{"compound": "free-standing (-111) slab of monoclinic (P21/c) HfO2 with 6 cation layers", "system": "bare, doped with 1 Ce for Hf per 44 Å² cell, dopants in the second cation layer", "method": "PBEsol on r²SCAN+rVV10 geometries", "remark": "not checked against measurements", "solution energy (taking up fluorite CeO2 and giving off monoclinic HfO2) [eV per Ce]": 0.891, "change on doping in the vacuum-level step (face near the dopants minus far face) [eV]": 0.00}